Computed values

Calculations on an In atom (neighbours O at 2.05, 2.08, 2.16, 2.27 and 2.29 Å; nearest metal Ga at 3.00 Å) in amorphous In-Ga oxide (In:Ga = 2:1) (defect-free, quenched sample 8) with r2SCAN ΔSCF (remark: not checked against measurements; a learned potential made the glass) yield a core-level In 3d binding-energy shift (relative to its element's mean in the defect-free film) of 0.35 eV.
With HSE06 ΔSCF on r2SCAN geometries, we obtain for an In atom (with a share of the trapped electrons; neighbours O at 2.17, 2.21, 2.28, 2.29 and 2.33 Å; nearest metal In at 2.84 Å; 3.04 Å from the defect) at interstitial H (charge -1; as a hydroxyl; nearest metals Zn at 2.5 Å, In at 2.7 Å, In at 2.8 Å, In at 3.0 Å and Zn at 3.1 Å) in amorphous In-Ga-Zn oxide (In:Ga:Zn = 2:1:2) (remark: not checked against measurements; a learned potential made the glass; metals trap two of the electrons, and in HSE06 such forms are almost never as stable as charge +1; includes a lasting rearrangement of the glass; without the cell's charged background, about 0.2 eV higher per unit of positive charge) a core-level In 3d binding-energy shift (relative to its element's mean in the defect-free film) of 0.01 eV.
Calculations on an In atom (neighbours O at 2.06, 2.06, 2.11, 2.22 and 2.25 Å; nearest metal Zn at 3.11 Å; 2.53 Å from the defect) at interstitial H (charge +1; as a hydroxyl; nearest metals Zn at 2.5 Å, In at 2.5 Å, In at 2.8 Å, In at 2.9 Å and Ga at 2.9 Å) in amorphous In-Ga-Zn oxide (In:Ga:Zn = 3:1:2) with HSE06 ΔSCF on r2SCAN geometries (remark: not checked against measurements; a learned potential made the glass; without the cell's charged background, about 0.2 eV higher per unit of positive charge) yield a core-level In 3d binding-energy shift (relative to its element's mean in the defect-free film) of 0.63 eV.
Calculations on an In atom (bonded to 4 O at 2.07 to 2.25 Å and 1 N at 2.09 Å; bonded to the added N; 1.6 Å into the amorphous InGaZnO4 from the interface) at an O vacancy with 2 N in place of 2 O beside it (charge 0; 1.3 Å into the amorphous InGaZnO4 from the interface) in a stack of SiO₂ on InGaZnO₄ (both amorphous, model 2) with HSE06 ΔSCF (remark: atoms' shifts narrowly missed their lab check; one small model of the interface; includes a wider rearrangement of the stack; atoms move off their sites) yield a core-level In 3d binding-energy shift (relative to the mean line inside the amorphous InGaZnO4 without the defect) of 0.24 eV.
With PBEsol ΔSCF on r2SCAN geometries, we obtain for a vacancy–tin defect pair (V_As–Sn_In) in CuAu-I ordered In₀.₅Ga₀.₅As (In and Ga in alternate (001) planes (the real alloy is mostly random), charge 0, atom: In with 3 As at 2.71 to 2.93 Å, 1 Ga at 2.90 Å and 1 Sn at 3.23 Å, 1.8 Å from the defect) (remark: such values missed their lab check, which had only other elements; one k-point can split like atoms by about 0.3 eV) a core-level In 3d binding-energy shift (relative to the perfect crystal) of -0.11 eV.
With HSE06 ΔSCF on r2SCAN geometries, we obtain for an In atom (neighbours O at 2.03, 2.11, 2.13, 2.18 and 2.19 Å; nearest metal Ga at 3.18 Å; 2.44 Å from the defect) at an O vacancy (charge +2; the missing O was bonded to 2 In and 2 Ga; nearest metals Ga at 2.3 Å, In at 2.4 Å, Ga at 2.4 Å, In at 2.4 Å and Ga at 3.3 Å) in a-In-Ga-O (cation ratio In:Ga = 1:2) (remark: not checked against measurements; a learned potential made the glass; without the cell's charged background, about 0.2 eV higher per unit of positive charge) a core-level In 3d binding-energy shift (relative to its element's mean in the defect-free film) of 0.13 eV.
With HSE06 ΔSCF on r2SCAN geometries, we obtain for an In atom (with a share of the trapped electrons; neighbours O at 2.09, 2.11, 2.17, 2.29 and 2.49 Å; nearest metal In at 2.72 Å; 2.26 Å from the defect) at an O vacancy holding one H (charge -1; as H on metal; the missing O was bonded to 2 In and 2 Zn; nearest metals In at 1.4 Å, In at 2.3 Å, Zn at 2.4 Å, Zn at 3.1 Å and Zn at 3.1 Å) in amorphous In-Ga-Zn oxide (In:Ga:Zn = 2:1:3) (remark: not checked against measurements; a learned potential made the glass; it may ionize in a larger cell; metals trap two of the electrons, and in HSE06 such forms are almost never as stable as charge +1; without the cell's charged background, about 0.2 eV higher per unit of positive charge) a core-level In 3d binding-energy shift (relative to its element's mean in the defect-free film) of -0.80 eV.
With LAK ΔSCF on r2SCAN geometries, we obtain for an In atom (with a share of the trapped electrons; neighbours O at 2.15, 2.24, 2.29 and 2.29 Å; nearest metal In at 2.88 Å; 2.81 Å from the defect) at interstitial H (charge -1; as a hydroxyl; nearest metals In at 2.5 Å, Ga at 2.7 Å, In at 2.8 Å, In at 2.8 Å and In at 3.1 Å) in amorphous In-Ga oxide (In:Ga = 3:1) (remark: not checked against measurements; a learned potential made the glass; metals trap two of the electrons, and in HSE06 such forms are almost never as stable as charge +1; without the cell's charged background, about 0.2 eV higher per unit of positive charge) a core-level In 3d binding-energy shift (relative to its element's mean in the defect-free film) of -0.43 eV.
With r2SCAN ΔSCF on HSE06 geometries, we obtain for an In atom (bonded to 6 O at 2.12 to 2.23 Å; 3.8 Å from the defect's centre; 2.1 Å into the amorphous In2O3 from the interface) at an In vacancy with added 3 H (charge 0; 3.4 Å into the amorphous In2O3 from the interface) in a stack of amorphous HfO2 on amorphous In2O3 (remark: atoms' shifts narrowly missed their lab check; one small model of the interface; includes a wider rearrangement of the stack) a core-level In 3d binding-energy shift (relative to the mean line inside the amorphous In2O3 without the defect) of -0.25 eV.
Calculations on an In atom (with a share of the trapped electrons; neighbours O at 2.11, 2.23, 2.23, 2.28 and 2.42 Å; nearest metal In at 3.22 Å; 1.95 Å from the defect) at an O vacancy (charge 0; the missing O was bonded to 4 In; nearest metals In at 1.8 Å, In at 1.9 Å, In at 2.2 Å, In at 2.9 Å and In at 3.5 Å) in glassy In₂O₃ with HSE06 ΔSCF on r2SCAN geometries (remark: not checked against measurements; a learned potential made the glass; it may ionize in a larger cell) yield a core-level In 3d binding-energy shift (relative to its element's mean in the defect-free film) of -0.58 eV.
With HSE06 ΔSCF on r2SCAN geometries, we obtain for an In atom (neighbours O at 2.10, 2.15, 2.18, 2.24 and 2.62 Å; H at 1.82 Å; nearest metal In at 3.26 Å; 1.82 Å from the defect) at an O vacancy holding one H (charge -1; as H on metal; the missing O was bonded to 1 In and 3 Zn; nearest metals Zn at 2.2 Å, Zn at 2.2 Å, Zn at 2.2 Å, In at 2.3 Å and Zn at 2.7 Å) in a-In-Zn-O (cation ratio In:Zn = 1:1) (remark: not checked against measurements; a learned potential made the glass; it may ionize in a larger cell; metals trap two of the electrons, and in HSE06 such forms are almost never as stable as charge +1; without the cell's charged background, about 0.2 eV higher per unit of positive charge) a core-level In 3d binding-energy shift (relative to its element's mean in the defect-free film) of -0.05 eV.
With HSE06 ΔSCF on r2SCAN geometries, we obtain for an In atom (neighbours O at 2.08, 2.11, 2.13, 2.13, 2.38 and 2.41 Å; nearest metal Ga at 3.05 Å) in a-InGaZnO (In:Ga:Zn = 2:3:1) (no defects, quench #5) (remark: not checked against measurements; a learned potential made the glass) a core-level In 3d binding-energy shift (relative to its element's mean in the defect-free film) of 0.05 eV.
Calculations on an In atom (with a share of the trapped electrons; neighbours O at 2.23, 2.24, 2.28, 2.36 and 2.45 Å; nearest metal Zn at 2.61 Å; 3.31 Å from the defect) at interstitial H (charge -1; as a hydroxyl; nearest metals Ga at 2.3 Å, Ga at 2.5 Å, Ga at 2.5 Å, Ga at 2.9 Å and In at 3.3 Å) in a-InGaZnO (In:Ga:Zn = 1:4:1) with LAK ΔSCF on r2SCAN geometries (remark: not checked against measurements; a learned potential made the glass; metals trap two of the electrons, and in HSE06 such forms are almost never as stable as charge +1; includes a lasting rearrangement of the glass; without the cell's charged background, about 0.2 eV higher per unit of positive charge) yield a core-level In 3d binding-energy shift (relative to its element's mean in the defect-free film) of -0.78 eV.
With LAK ΔSCF on r2SCAN geometries, we obtain for an In atom (neighbours O at 2.09, 2.17, 2.17, 2.20 and 2.22 Å; nearest metal Zn at 2.93 Å) in a-In-Zn-O (cation ratio In:Zn = 1:2) (no defects, quench #7) (remark: not checked against measurements; a learned potential made the glass) a core-level In 3d binding-energy shift (relative to its element's mean in the defect-free film) of 0.41 eV.
With r2SCAN ΔSCF, we obtain for a metal with a share of the trapped electrons at an O vacancy (charge 0) in a-InGaZnO (In:Ga:Zn = 5:1:3) (remark: not checked against measurements; a learned potential made the glass; some sites may ionize in a larger cell; some sites aren't minima in HSE06) a core-level In 3d binding-energy shift (relative to its element's mean in the defect-free film, mean over the 9 sites where it's bonded to 5 O) of -0.35 eV, a core-level Zn 2p binding-energy shift (relative to its element's mean in the defect-free film, mean over 8 sites where that is Zn) of 0.09 eV, a core-level Zn 2p binding-energy shift (relative to its element's mean in the defect-free film, lowest of 8 sites where that is Zn) of -0.15 eV, a core-level Zn 2p binding-energy shift (relative to its element's mean in the defect-free film, highest of 8 sites where that is Zn) of 0.48 eV and a scatter (1σ) of the core-level Zn 2p binding-energy shift (over 8 sites where that is Zn) of 0.20 eV.
Calculations on an In atom (with a share of the trapped electrons; neighbours O at 2.07, 2.15 and 2.34 Å; H at 2.00 Å; nearest metal In at 2.92 Å; 1.66 Å from the defect) at an O vacancy with one H 2.1 Å away (charge -1; as H on metal; the missing O was bonded to 3 In and 1 Zn; the metals nearest to the vacant site are In at 1.6 Å, In at 1.8 Å, Zn at 2.4 Å, In at 2.8 Å and In at 3.5 Å) in a-InGaZnO (In:Ga:Zn = 10:1:1) with LAK ΔSCF on r2SCAN geometries (remark: not checked against measurements; a learned potential made the glass; it may ionize in a larger cell; metals trap two of the electrons, and in HSE06 such forms are almost never as stable as charge +1; without the cell's charged background, about 0.2 eV higher per unit of positive charge) yield a core-level In 3d binding-energy shift (relative to its element's mean in the defect-free film) of -0.50 eV.